Computed values

We ran DFT-r2SCAN on VNbRbCsN₄ (F4̄3m, cubic) and found that its longitudinal wave speed c_L in a polycrystal is 6.017 km/s, its polycrystalline transverse sound velocity is 2.935 km/s and its θ_D^el is 363.2 K.
We ran DFT-PBEsol on a neutral Hg interstitial in CdHg2Te3 (Pmm2) (24-atom cell) and found that its calculated occupied-unoccupied gap is 0.000 eV.
When palladium telluride (Pd₅Te) (C2/m, monoclinic) is calculated with DFT-PBEsol, the bulk modulus B is 166 GPa.
We ran DFT-r2SCAN on the (100) surface plane of Fe-Ir-Pt compound FeIrPt₆ (I4/mmm, tetragonal) (3.9 Å thick layer) and found that its E_vac − E_F is 5.49 eV.
We ran HSE06+D3(BJ) on a neutral Br vacancy in Cu2TeBr6 (R-3) (36-atom cell) and found that its calculated largest eigenvalue gap in the neighborhood of the Fermi level is 1.255 eV, its calculated occupied-unoccupied gap is 1.255 eV, its net μ_spin per cell is 1 Bohr magnetons and its highest spin moment of any atom is 0.371 Bohr magnetons.
We ran DFT-HSE06 on yttrium lutetium tungsten nitride (YLuW₂N₆) (C2/c, monoclinic) and found that its mixing enthalpy with respect to C2/c YWN₃ and C2/c LuWN₃ is 8.778 meV atom⁻¹.
When a neutral zinc vacancy defect (VZn) (site 1 of 4) in Hf-Cu-Zn compound Hf₃CuZn₈ (Cm, monoclinic) (calculated in a cell of 36 atoms) is calculated with DFT-r2SCAN, the average DOS within approximately ±0.4 eV of the Fermi level is 0.563 states/eV per atom.
When the (101̄1) surface plane of Pd-Ni-Zn compound Pd₂Ni₂Zn₃ (R3̄m, rhombohedral) (3.5 Å thick layer) is calculated with DFT-HSE06, the calculated electronic band gap is 0.00 eV.
We ran DFT-r2SCAN on Ti12HfIn3 (Imm2) and found that its average distance d_avg from Hf to the 12 nearest atoms is 2.947 Å.
When MoWS₂Se₂ (P2/m, monoclinic) is calculated with rVV10, the bulk modulus B is 54 GPa.
When the Y-Zr-Zn compound YZrZn₆ (P6̄m2, hexagonal) is calculated with DFT-r2SCAN, the average volume per atom is 17.1 A^3/atom.
When Pb₅SnSeTe₂S₃ (Pm, monoclinic) is calculated with PET-OMat-S (machine-learned potential), the Voigt–Reuss–Hill shear modulus is 15.32 GPa, the isotropic Young's modulus in the Voigt–Reuss–Hill (VRH) scheme is 38.89 GPa, the highest phonon frequency at q = 0 for the cell used in the calculation is 203.2 cm-1, the mixing enthalpy with respect to Pm SnPb₅SeTe₅ and Pm SnPb₅SeS₅ is 34.36 meV atom⁻¹, the Poisson's ratio ν_H in the Hill approximation is 0.269 and the longitudinal wave speed c_L in a polycrystal is 2.639 km/s.